When the (310) surface of TiTa2B2 (space group P4/mbm) is calculated with DFT-r2SCAN, the E_surf is 3.2 J m⁻². We ran DFT-r2SCAN on orthorhombic Hf24InSi15(010) (space group Imm2) and found that its E_surf is 2.4 J m⁻². We ran DFT-r2SCAN on cubic YCu3Ni4O12(100) (space group Im-3) and found that its E_surf is 1.6 J m⁻². When tetragonal Ta5Mo4Co(105) (space group P4/mmm) is calculated with DFT-r2SCAN, the E_surf is 2.8 J m⁻². We ran DFT-PBEsol on cubic CuPt5S8(100) (space group F-43m) and found that its E_surf is 0.8 J m⁻². When hexagonal Ta4Cu3(11-21) (space group P6/mmm) is calculated with DFT-r2SCAN, the E_surf is 2.5 J m⁻². When orthorhombic YScAl(031) (space group Cmcm) is calculated with r2SCAN+rVV10, the E_surf is 1.5 J m⁻². When tetragonal CuAl8(100) (space group I4/mmm) is calculated with DFT-r2SCAN, the E_surf is 1.1 J m⁻². We ran DFT-r2SCAN on the (100) surface of Ca3Ga2Ge3O12 (space group Ia-3d) (remark: may be polar) and found that its E_surf is 1.5 J m⁻². We ran DFT-r2SCAN on monoclinic Cu2HgSiSe2S2(100) (space group C2) and found that its E_surf is 0.3 J m⁻². When orthorhombic SrSnS3(001) (space group Pnma) is calculated with DFT-r2SCAN, the E_surf is 0.4 J m⁻². We ran DFT-r2SCAN on cubic Zr4Co2N(331) (space group Fd-3m) and found that its E_surf is 2.1 J m⁻².